{"compound": "Si0.5Sm0.5O1.27N0.32 in contact with GaN", "method": "r2SCAN with hybrid band edges", "remark": "a learned potential made the glass; this method failed a lab check: barrier for electrons; 4f levels left out", "conduction band discontinuity (barrier for electrons) [eV]": 2.065}
{"compound": "interface between YRh and AlN (0001)", "method": "r2SCAN with HSE06 band edges", "remark": "this method failed its lab check", "Schottky barrier height for electrons [eV]": 3.10, "Schottky barrier height for holes [eV]": 2.50}
{"compound": "interface between Y3Si5 and Si (111), with segregated O", "method": "r2SCAN with HSE06 band edges", "remark": "this method failed its lab check", "Schottky barrier height for electrons [eV]": 0.14, "Schottky barrier height for holes [eV]": 0.98}
{"compound": "Zr0.6Ga0.4O1.8 in contact with 4H-SiC", "method": "r2SCAN with hybrid band edges", "remark": "a learned potential made the glass; this method failed a lab check: barrier for electrons", "conduction band discontinuity (barrier for electrons) [eV]": 0.498}
{"compound": "interface between Ru (0001) and rock salt-type LiF (110)", "method": "r2SCAN+rVV10 with HSE06 band edges", "Schottky barrier height for electrons [eV]": 6.16}
{"compound": "NbN (100) [Fm-3m]/Ga2AsP (100) [P-4m2] [zincblende (110)] interface", "method": "r2SCAN+rVV10 with HSE06 band edges", "remark": "this method failed a lab check: a barrier's change between two metals on one substrate", "Schottky barrier height for electrons [eV]": 1.33, "Schottky barrier height for holes [eV]": 0.43}
{"compound": "interface between NiBi2 and 4H-SiC (0001)", "method": "r2SCAN with HSE06 band edges", "remark": "this method failed its lab check", "Schottky barrier height for electrons [eV]": 1.34, "Schottky barrier height for holes [eV]": 1.79}
{"compound": "interface between PdGa and AlGaN2 (10-10)", "method": "r2SCAN with HSE06 band edges", "remark": "this method failed its lab check", "Schottky barrier height for electrons [eV]": 2.13, "Schottky barrier height for holes [eV]": 2.05}